Calculated properties

rhombohedral ordered Cd<sub>0.5</sub>Zn<sub>0.5</sub>S<sub>0.75</sub>Se<sub>0.25</sub> in R3m (+3% uniaxial strain along [0001]) was studied in Stillinger-Weber (force field), where its atomic volume equals 23.1 Å3/atom.